DFT results

We ran DFT (PBEsol) on the V<sub>2</sub>MnFe(110) surface (space group P4/mmm) (8.0 Å film) (remark: doubtful) and found that its E<sub>vac</sub> − E<sub>F</sub> is 4.79 eV.
When a (001) thin film of SrSnP (about 9 Å thick (on the ordered crystal's own axes), with Pb for the outermost Sn) is calculated with DFT (PBEsol), the E<sub>vac</sub> − E<sub>F</sub> is 4.23 eV.